Calculated properties

## monoclinic NiIn₂O₅ [C2/c]
r2SCAN+U results
density: 6.95 g/cm³
energy above competing phases: 152 meV/atom

## monoclinic Ni₂AlZr₂N₅ [Cm]
DFT (r2SCAN) results
density: 5.93 g/cm³
energy above competing phases: 163 meV/atom
cohesive energy: 5.83 eV/atom

## monoclinic LaVS₄ [P2₁/m]
r2SCAN+rVV10 results
density: 4.33 g/cm³
energy above competing phases: 158 meV/atom
cohesive energy: 5.04 eV/atom

## SrAu5Al2As [P4/mmm]
DFT (r2SCAN) results
density: 9.62 g/cm³
energy above competing phases: 179 meV/atom
cohesive energy: 3.61 eV/atom
states at Fermi level: 0.26 per eV per atom

## SeO2 [P42/mbc], no spin
r2SCAN+rVV10 results
density: 4.24 g/cm³
cohesive energy: 3.55 eV/atom
experiment: SeO2 (downeyite, P42/mbc): density = 4.15 g/cm³

## In2W2O5 [P21/c]
DFT (r2SCAN) results
density: 8.45 g/cm³
energy above competing phases: 28 meV/atom
cohesive energy: 5.60 eV/atom
states at Fermi level: 0.20 per eV per atom

## rhombohedral SrBi₂Se₄ [R3̄m], non-spin-polarized
DFT (r2SCAN) results
density: 6.38 g/cm³
cohesive energy: 3.31 eV/atom

## MgMoCo [Pc]
DFT (r2SCAN) results
density: 6.09 g/cm³
energy above competing phases: 61 meV/atom
cohesive energy: 3.96 eV/atom
states at Fermi level: 0.57 per eV per atom

## orthorhombic Mo₄Si [Pnnm]
DFT (r2SCAN) results
density: 9.14 g/cm³
energy above competing phases: 168 meV/atom
cohesive energy: 5.53 eV/atom
states at Fermi level: 0.61 per eV per atom

## CaIrO4 [Pbcn]
DFT (r2SCAN) results
density: 6.07 g/cm³
energy above competing phases: -4 meV/atom
cohesive energy: 5.08 eV/atom

## tetragonal SnGe₂Sb [I4₁/a]
r2SCAN+rVV10 results
density: 5.71 g/cm³
energy above competing phases: 66 meV/atom
cohesive energy: 3.54 eV/atom
states at Fermi level: 0.01 per eV per atom

## orthorhombic SrNi₅P₃ [Cmcm]
DFT (r2SCAN) results
density: 6.52 g/cm³
energy above competing phases: -12 meV/atom
cohesive energy: 4.68 eV/atom
states at Fermi level: 0.49 per eV per atom